According to r2SCAN+rVV10//rev-vdW-DF2, the reaction cyclo[CH(Si)CHCHCHCH]* → (Cp)* + Si* on Co/Si-terminated CoSi(100) (remark: not checked against measurements; the slab's lower magnetic state isn't used) has a ΔE_r (each adsorbed species calculated separately) of 0.06 eV. According to DFT (LDA), vacancy-compensated Sr-doped Pca2₁ HfO2, Sr on 3.12% of cation sites and vacancies on 1.56% of O sites ((111)-oriented film, ε = -3% (biaxial), one Hf31SrO63 special quasirandom structure, monodomain, x1 along the long cell axis, x3 along P referenced to fluorite) (remark: not checked against measurements) has an e33 piezoelectric coefficient of -2.52 C m⁻², an e31 piezoelectric coefficient of -1.02 C m⁻², an e32 piezoelectric coefficient of -1.90 C m⁻², an e15 piezoelectric coefficient of -0.06 C m⁻² and an e24 piezoelectric coefficient of 0.70 C m⁻². At the r2SCAN+rVV10 level, polar orthorhombic (Pca21) ZrO2 with Ga on 12.5% of the cation sites and F on 6.25% of the anion sites (stress-free, one quasi-random Zr28Ga4O60F4 cell) (remark: not checked against measurements) shows an ε_∞ (mean) of 4.79. According to DFT-r2SCAN, a Ga atom (bonded to 4 O; 2.39 Å from the defect) at interstitial H (charge -1; as a hydroxyl; nearest metals Ga at 2.4 Å, Zn at 2.6 Å, Zn at 2.8 Å, In at 2.9 Å and Ga at 3.0 Å) in amorphous mixed oxide of indium, gallium and zinc in the atomic proportions 4:2:3 (remark: not checked against measurements; a learned potential made the glass; metals trap two of the electrons, and in HSE06 such forms are almost never as stable as charge +1; without the cell's charged background, about 0.2 eV higher per unit of positive charge; with the core hole its sign may differ) has a Ga 1s XPS binding energy shift (initial-state approximation) referenced to the mean of all Ga sites in the defect-free film of 0.23 eV and an initial-state Ga 1s core-level binding energy shift relative to the same atom in the defect-free structure of 0.10 eV. According to DD-PBE0 on HSE06 geometries, a H_{i}-N_{O} pair in monoclinic ZrO2 (+1 charge state, spin-1/2, at the O site with 3 Zr neighbors at an average distance of 2.09 Å, near-C1 symmetry) (remark: this charge is never the stable one) has a total net spin on hydrogen atoms of 0.04 electrons, a total net spin on nitrogen atoms of 0.73 electrons, a total net spin on oxygen atoms of 0.22 electrons and a total net spin on zirconium atoms of 0.00 electrons. According to DFT-PBEsol, rutile TiO2 with 1 Pb for Ti and 2 F for O in 8 formula units (lowest arrangement found, stress-free, space group Imm2, the ideal rutile cell's axes a ≤ b) (remark: the same calculation in r2SCAN+rVV10 missed its lab check; undoped rutile TiO2 comes out much too soft) has a polar soft-mode frequency ω_SM along a of 201 1/cm, a soft phonon frequency for polarization along b of 201 1/cm, a frequency of the soft mode polarized along c of 108 1/cm, a relative contribution of the soft mode to the lattice dielectric constant along a of 0.39, a relative weight of the soft mode in the phonon part of the permittivity (E ∥ b) of 0.39 and a soft-mode fraction of the ionic dielectric constant along c of 0.14. According to r2SCAN+rVV10, the reaction Ga* + 3 F* + 2 NMe3(g) → Ga vacancy + GaF3(NMe3)2(g) at a top Ga atom (originally bonded to 3 F and 2 O) on fluorinated β-Ga2O3(010), with 11.6 F per nm² (1.37 nm² cell) (remark: not checked against measurements; the surface is metastable, as it has a lower form) has an energy change of the overall reaction per etched atom of 1.77 eV. At the ωB97M(2)//PBE0-D3(BJ) level, the gas-phase reaction SiBr4 + HF → SiFBr3 + HBr shows a heat of reaction at 298 K (ΔH, negative if exothermic) of -51.4 kJ mol⁻¹. At the HSE06 ΔSCF on r2SCAN+rVV10 geometries level, a C atom (in C5H9O2; bonded to 2 C and O) of reacted acetylacetone (enol) (turned into C5H9O2 (with H from the slab, on Si)) on (110) face of silicon whose topmost atoms each carry a single hydrogen atom (surface concentration Γ = 0.80 nm⁻²) (remark: not checked against measurements; other products may be lower) shows a shift in carbon 1s binding energy from that of carbon bonded to O and 2 C in gaseous acetylacetone at heavy-atom distances of 1.31, 1.38 and 1.49 Å of -1.95 eV. At the DFT-r2SCAN level, O trapped at a vacancy in Mo (space group Im-3m) (vacancies in equilibrium, under 1 bar of O2, if no compound forms) (remark: not checked against measurements) shows a log10 of the equilibrium concentration of dissolved O in atoms per host atom at 100 °C of -6.0, a log10 of the equilibrium concentration of dissolved O in atoms per host atom at 400 °C of -5.0 and a log10 of the equilibrium concentration of dissolved O in atoms per host atom at 800 °C of -4.5. According to r2SCAN on HSE06 geometries, a F_{i}-V_{Si} pair in 4H-SiC (4H polytype, charge 0, spin 3/2, on the hexagonal site of Si, about Cs symmetry, nucleus: C with 4 Si at 1.87 to 1.89 Å, 2.86 Å from the atom with the most spin, mean of 2 alike) (remark: a state with opposed spins is lower; not HSE06's ground state) has a N↑ − N↓ in the atom's Voronoi cell of 0.043 electrons. At the harmonic transition-state theory on RPBE//rev-vdW-DF2 level, decomposition of surface-bound cyclo[C(CH(CH3)2)CH2CH2C(CH3)CHCH] to adsorbed cyclo[C(CH(CH3)2)CHCH2C(CH3)CHCH] and adsorbed H over Ru(10-15) shows a log10(k_f/s⁻¹) at 200 °C of 10.5, a log10(k_f/s⁻¹) at 300 °C of 10.9, a log10(k_f/s⁻¹) at 400 °C of 11.2, a log10(k_rev/s⁻¹) at 300 °C, per site at unit coverages of 5.9 and a log10 of the reactive sticking probability at 300 °C of 0.0. According to HSE06-D3(BJ) on r2SCAN+rVV10 geometries, a single O2 molecule on suspended graphene with a one-ring hexavacancy whose 6 edge carbons are substituted by nitrogen (remark: r2SCAN+rVV10 missed its lab check on the few such cases measured; one such state, which may not be the lowest) has an energy relative to the free gas (dissociated and chemisorbed) of 0.388 eV. According to B2GP-PLYP-D3(BJ)//ωB97X-D3(BJ), the electron-attachment-induced cleavage of vapor-phase ScF2 into neutral ScF and the atomic fluorine anion (remark: not checked against measurements) has a thermodynamic energy threshold E_thr at 0 K of 3.15 eV. According to DFT-r2SCAN, an In atom (neighbours O at 2.00, 2.05 and 2.27 Å; H at 1.81 Å; nearest metal Zn at 3.25 Å; 1.81 Å from the defect) at an O vacancy holding two H (charge 0; as two H on metals; the missing O was bonded to 2 In and 1 Zn; nearest metals In at 2.0 Å, In at 2.1 Å, Zn at 2.2 Å, Ga at 2.9 Å and Zn at 3.3 Å) in a-InGaZnO4 (cooling rate 3 K/ps) (remark: not checked against measurements; a learned potential made the glass; with the core hole its sign may differ) has an In 1s XPS binding energy shift (initial-state approximation) referenced to the mean of all In sites in the defect-free film of 0.70 eV and an initial-state In 1s core-level binding energy shift relative to the same atom in the defect-free structure of 0.76 eV. At the DFT-HSE06 level, F on O's site next to interstitial H in HfZrO4 (space group Pc) (polar orthorhombic phase, Hf and Zr in alternate (001) planes, charge -1, spin 1/2, on the O site with 1 Hf and 2 Zr at a mean 2.11 Å, about C1 symmetry, nucleus: Zr with 1 H at 2.04 Å, 6 O at 2.06 to 2.55 Å and 1 F at 2.50 Å, 3.51 Å from the atom with the most spin) (remark: hardly checked against measurements for such a metal; this charge is never the stable one; much of the isotropic part may be the PAW potential's error; the isotropic part is numerically unsure by about 3 MHz; the orbital term is left out, and may be large; the isotropic part lacks core polarization) shows a ⁹¹Zr isotropic hyperfine coupling constant of 16.6 MHz. At the scalar-relativistic r2SCAN level, an isolated pair of neutral Li and Zn atoms (lowest electronic state found, the interaction energy over the bare nuclei's repulsion) (remark: not checked against measurements) shows an interatomic screening function at 2.2 Å separation of 0.000251, an interatomic screening function at 2.4 Å separation of -0.000200 and an interatomic screening function at 2.6 Å separation of -0.000448. According to a collision-limit estimate on ωB97M-V//PBE0-D3(BJ), the gas-phase reaction AsMe2(SiMe3) → AsMe2 + SiMe3 (remark: not checked against measurements) has an upper limit of log10 k∞ (k∞ in s⁻¹) at 200 °C of -11.6, an upper limit of log10 k∞ (k∞ in s⁻¹) at 300 °C of -6.3 and an upper limit of log10 k∞ (k∞ in s⁻¹) at 400 °C of -2.6. According to ωB97X-D3(BJ), gaseous TiCpF2⁻ (triplet, anion of: (cyclopentadienyl)difluorotitanium) (remark: a ground state's spin is unsure) has a ZPE correction of 2.357 eV. According to DFT (LDA), Y-doped tetragonal (P42/nmc) HfO2 with Y on 6.25% of cation sites and compensating vacancies on 1.56% of O sites (on a (111) polar-phase template at -1% epitaxial strain, in its own energetically favored orientation, one Hf30Y2O63 quasirandom configuration) (remark: the same calculation in r2SCAN+rVV10 missed its lab check; the tetragonal cell is distorted, and is tetragonal only on average) has a mean static dielectric constant at fixed strain of 31.1, a static κ normal to the film at fixed strain, fourfold axis about 55° off the film normal of 29.7, a lowest principal static κ at fixed strain of 21.3, a median principal value of the static relative permittivity tensor, constant strain of 31.8 and a maximum principal static dielectric constant, strain-clamped of 40.3. According to rev-vdW-DF2, Si-terminated IrSi(011) slab (axes b < a < c) carrying adsorbed HF has a ZPE change on adsorption of 0.03 eV, a net Bader charge of the adsorbate of -0.09 e, a ΔΦ_ads at an area of 1.57 nm² per adsorbate of 0.34 eV and a harmonic ν_max of the adsorbate of 3420 1/cm. At the HSE06 ΔSCF on r2SCAN geometries level, C on S's site next to C on S's site in 2H-WS2 (space group P63/mmc) (2H polytype, at the measured lattice, charge 0, atom: S with 3 W at 2.40 Å, 3.2 Å from the defect) (remark: such values missed their lab check, which had only other elements) shows a S 2p core-level binding energy shift from the defect-free crystal of -0.18 eV. At the r2SCAN-D4//ωB97X-D3(BJ) level, the gas-phase dissociative electron attachment e⁻ + Te(OH)(OEt) → Te(OH)⁻ + OEt (remark: not checked against measurements; a structure keeps a stray imaginary mode) shows a thermodynamic energy threshold E_thr at 0 K of 0.44 eV. At the B2GP-PLYP-D3(BJ)//ωB97X-D3(BJ) level, the electron-attachment-induced cleavage of vapor-phase MoO2Cl(OH) into neutral MoO2(OH) and the atomic chlorine anion (remark: not checked against measurements) shows a thermodynamic energy threshold E_thr at 0 K of 0.90 eV.